Computed values

Q: What does DFT-PBEsol give for RbIrS2 (space group P-3m1)?
A: The elastic constant C13 is 39.52 GPa, the elastic constant C33 is 118.1 GPa, the elastic constant C44 is 31.63 GPa, the Poisson's ratio (Hill average) is 0.274, the longitudinal speed of sound in a polycrystal is 4.423 km/s and the transverse speed of sound in a polycrystal is 2.469 km/s.

Task: estimate the EV93 result for PbMg₂CdTeSSe₂ (space group P1, No. 1).
Answer: mean electronic relative permittivity 5.988 and long-wavelength refractive index (mean over directions) 2.447

Task: estimate the PET-OMat-S (machine-learned potential) result for Cd2Hg3S3Se2 (space group Imm2) (remark: without LO-TO splitting).
Answer: top optical phonon 247 cm⁻¹

Q: What does MACE-MPA-0 (machine-learned potential) give for Hf₂SiP₃ (space group P4̄m2, No. 115)?
A: The energy of formation is -0.87 eV per atom.

Q: What does DFT (r2SCAN) give for CaLaSe2 (space group P4/mmm)?
A: The density of states within about 0.2 eV of the Fermi level is 0.334 states/eV per atom, the mean Fermi velocity is 7.012 10⁵ m/s, the Drude plasma energy (mean over directions) is 4.197 eV, the Drude plasma energy (in the basal plane) is 4.303 eV, the Drude plasma energy (along c) is 3.978 eV and the resistivity times mean free path, ρλ (mean over directions) is 20.71 10⁻¹⁶ Ω m².

Q: What does optPBE-vdW give for MgHg₅Se₄Te₂ (space group P3m1, No. 156)?
A: The calculated band gap is 0.00 eV.

Q: What does DFT (r2SCAN) give for Si₃Ge₂Sn (space group I4̄m2, No. 119)?
A: The lowest optical phonon at the zone centre (negative if imaginary) is 70.67 cm⁻¹, the mean lattice thermal conductivity at 300 K is 29.92 W/(m K), the lattice thermal conductivity across the c axis at 300 K is 34.99 W/(m K) and the mean lattice thermal conductivity at 300 K with a single isotope of each element is 33.39 W/(m K).

Q: What does hybrid DFT (HSE06) give for ordered Sr₀.₅Ca₀.₅Ag₂S₂ (space group C2/m, No. 12) (remark: without LO-TO splitting)?
A: The top optical phonon is 267 cm⁻¹.

Q: What does PET-OMat-S (machine-learned potential) give for Na₂YLiI₅Br (space group P1, No. 1)?
A: The energy of formation is -1.51 eV per atom.

Q: What does DFT-PBEsol give for Ca2AlGaO5 (space group Cm)?
A: The volume is 11.7 Å³ per atom.

Task: estimate the BEEF-vdW result for Mg2CuGaTe4 (space group I-42m).
Answer: volume 31.9 Å³ per atom

Task: estimate the EAM (force field) result for WCu₅ (space group R32, No. 155).
Answer: volume 12.6 Å³ per atom